Simulation summary

Q: What does r²SCAN give for rhombohedral In3Te2 in R-3m, no. 166?
A: The phonon-limited resistivity at 300 K along the most conductive direction (r2SCAN) is 26.96 μΩ-cm, the ρ_max/ρ_min over crystal directions in r2SCAN is 1.80, the phonon-limited resistivity at 77 K from the Ziman formula (r2SCAN) is 6.99 μΩ-cm, the temperature coefficient of resistivity (TCR) due to electron-phonon scattering at 300 K, calculated with r2SCAN is 0.341 % per K, the r2SCAN Drude scattering time τ at 300 K is 8.0 fs and the ħω_p (r²SCAN) is 4.38 eV.

Task: estimate the r²SCAN result for orthorhombic GaIn2Au3 in Cmcm, no. 63.
Answer: phonon-limited resistivity at 300 K along the most conductive direction (r2SCAN) 14.93 μΩ-cm

Task: estimate the r²SCAN result for cubic ThB6 in Pm-3m, no. 221.
Answer: phonon-limited resistivity at 300 K along the most conductive direction (r2SCAN) 6.52 μΩ-cm

Q: What does r²SCAN give for hexagonal ZnTi2N in P63/mmc, no. 194?
A: The phonon-limited resistivity at 300 K along the most conductive direction (r2SCAN) is 28.47 μΩ-cm.

Q: What does r²SCAN give for BaPd5P3 in Cmcm?
A: The phonon-limited resistivity at 300 K along the most conductive direction (r2SCAN) is 53.70 μΩ-cm.

Q: What does r²SCAN give for anti-CdI2-type Ta2C?
A: The phonon-limited resistivity at 300 K along the most conductive direction (r2SCAN) is 11.96 μΩ-cm, the ρ_max/ρ_min over crystal directions in r2SCAN is 1.26, the phonon-limited resistivity at 77 K from the Ziman formula (r2SCAN) is 1.83 μΩ-cm, the temperature coefficient of resistivity (TCR) due to electron-phonon scattering at 300 K, calculated with r2SCAN is 0.408 % per K, the r2SCAN Drude scattering time τ at 300 K is 23.8 fs and the ħω_p (r²SCAN) is 3.85 eV.

Task: estimate the r²SCAN result for tetragonal InPt5P in P4/mmm, no. 123.
Answer: phonon-limited resistivity at 300 K along the most conductive direction (r2SCAN) 13.73 μΩ-cm, ρ_max/ρ_min over crystal directions in r2SCAN 1.41, phonon-limited resistivity at 77 K from the Ziman formula (r2SCAN) 3.30 μΩ-cm, temperature coefficient of resistivity (TCR) due to electron-phonon scattering at 300 K, calculated with r2SCAN 0.353 % per K, r2SCAN Drude scattering time τ at 300 K 24.1 fs and ħω_p (r²SCAN) 3.46 eV

Task: estimate the r²SCAN result for tetragonal ZnZr2 in I4/mmm, no. 139.
Answer: phonon-limited resistivity at 300 K along the most conductive direction (r2SCAN) 45.86 μΩ-cm, ρ_max/ρ_min over crystal directions in r2SCAN 1.59, phonon-limited resistivity at 77 K from the Ziman formula (r2SCAN) 9.69 μΩ-cm, temperature coefficient of resistivity (TCR) due to electron-phonon scattering at 300 K, calculated with r2SCAN 0.352 % per K, r2SCAN Drude scattering time τ at 300 K 5.6 fs and ħω_p (r²SCAN) 4.07 eV

Task: estimate the r²SCAN result for monoclinic Cu3SrAs2 in C2/m, no. 12.
Answer: phonon-limited resistivity at 300 K along the most conductive direction (r2SCAN) 25.38 μΩ-cm

Q: What does r²SCAN give for cubic Hf3LiH8 in Pm-3m, no. 221?
A: The phonon-limited resistivity at 300 K along the most conductive direction (r2SCAN) is 21.72 μΩ-cm.

Q: What does r²SCAN give for Ta4CoAs in P4/mcc?
A: The phonon-limited resistivity at 300 K along the most conductive direction (r2SCAN) is 69.10 μΩ-cm, the ρ_max/ρ_min over crystal directions in r2SCAN is 1.54, the phonon-limited resistivity at 77 K from the Ziman formula (r2SCAN) is 14.76 μΩ-cm, the temperature coefficient of resistivity (TCR) due to electron-phonon scattering at 300 K, calculated with r2SCAN is 0.361 % per K, the electron momentum relaxation time at 300 K (Drude model) is 13.35 fs and the ħω_p (r²SCAN) is 2.01 eV.

Q: What does r²SCAN give for rhombohedral Ge3Te4 in R-3m, no. 166?
A: The phonon-limited resistivity at 300 K along the most conductive direction (r2SCAN) is 55.97 μΩ-cm, the ρ_max/ρ_min over crystal directions in r2SCAN is 2.55, the phonon-limited resistivity at 77 K from the Ziman formula (r2SCAN) is 15.33 μΩ-cm, the temperature coefficient of resistivity (TCR) due to electron-phonon scattering at 300 K, calculated with r2SCAN is 0.342 % per K, the r2SCAN Drude scattering time τ at 300 K is 4.3 fs and the ħω_p (r²SCAN) is 4.05 eV.

Task: estimate the r²SCAN result for tetragonal Ir2LaGe2 in P4/nmm, no. 129.
Answer: phonon-limited resistivity at 300 K along the most conductive direction (r2SCAN) 36.70 μΩ-cm

Q: What does r²SCAN give for Sc6N5 in C2/m?
A: The phonon-limited resistivity at 300 K along the most conductive direction (r2SCAN) is 16.33 μΩ-cm.

Q: What does r²SCAN give for tetragonal ZnPr2Sb4 in P-4m2, no. 115?
A: The phonon-limited resistivity at 300 K along the most conductive direction (r2SCAN) is 24.22 μΩ-cm.

Q: What does r²SCAN give for orthorhombic Hf5B6 in Cmmm, no. 65?
A: The phonon-limited resistivity at 300 K along the most conductive direction (r2SCAN) is 10.92 μΩ-cm.

Q: What does r²SCAN give for tetragonal Al3FeSi2 in I4cm, no. 108?
A: The phonon-limited resistivity at 300 K along the most conductive direction (r2SCAN) is 50.36 μΩ-cm, the ρ_max/ρ_min over crystal directions in r2SCAN is 2.91, the phonon-limited resistivity at 77 K from the Ziman formula (r2SCAN) is 9.29 μΩ-cm, the temperature coefficient of resistivity (TCR) due to electron-phonon scattering at 300 K, calculated with r2SCAN is 0.397 % per K, the r2SCAN Drude scattering time τ at 300 K is 16.0 fs and the ħω_p (r²SCAN) is 1.85 eV.

Task: estimate the r²SCAN result for rhombohedral Ti3ON in R3c, no. 161.
Answer: phonon-limited resistivity at 300 K along the most conductive direction (r2SCAN) 65.29 μΩ-cm, ρ_max/ρ_min over crystal directions in r2SCAN 1.19, phonon-limited resistivity at 77 K from the Ziman formula (r2SCAN) 5.22 μΩ-cm, temperature coefficient of resistivity (TCR) due to electron-phonon scattering at 300 K, calculated with r2SCAN 0.433 % per K, r2SCAN Drude scattering time τ at 300 K 7.0 fs and ħω_p (r²SCAN) 3.10 eV

Task: estimate the r²SCAN result for rock salt ThN in Fm-3m, no. 225.
Answer: phonon-limited resistivity at 300 K along the most conductive direction (r2SCAN) 21.19 μΩ-cm, ρ_max/ρ_min over crystal directions in r2SCAN 1.00, phonon-limited resistivity at 77 K from the Ziman formula (r2SCAN) 2.62 μΩ-cm, temperature coefficient of resistivity (TCR) due to electron-phonon scattering at 300 K, calculated with r2SCAN 0.391 % per K, r2SCAN Drude scattering time τ at 300 K 5.2 fs and ħω_p (r²SCAN) 6.67 eV

Q: What does r²SCAN give for monoclinic Tb5Te6 in C2/m, no. 12?
A: The phonon-limited resistivity at 300 K along the most conductive direction (r2SCAN) is 35.33 μΩ-cm.

Task: estimate the r²SCAN result for hexagonal PbTb2N in P63/mmc, no. 194.
Answer: phonon-limited resistivity at 300 K along the most conductive direction (r2SCAN) 19.31 μΩ-cm

Q: What does r²SCAN give for orthorhombic CuZr2Si4 in Cmcm, no. 63?
A: The phonon-limited resistivity at 300 K along the most conductive direction (r2SCAN) is 18.57 μΩ-cm.

Task: estimate the r²SCAN result for tetragonal Hf4MgN5 in I4/m, no. 87.
Answer: phonon-limited resistivity at 300 K along the most conductive direction (r2SCAN) 11.92 μΩ-cm, ρ_max/ρ_min over crystal directions in r2SCAN 1.88, phonon-limited resistivity at 77 K from the Ziman formula (r2SCAN) 2.00 μΩ-cm, temperature coefficient of resistivity (TCR) due to electron-phonon scattering at 300 K, calculated with r2SCAN 0.429 % per K, r2SCAN Drude scattering time τ at 300 K 7.3 fs and ħω_p (r²SCAN) 6.23 eV

Q: What does r²SCAN give for Y8As4S3 in C2/m?
A: The phonon-limited resistivity at 300 K along the most conductive direction (r2SCAN) is 44.95 μΩ-cm.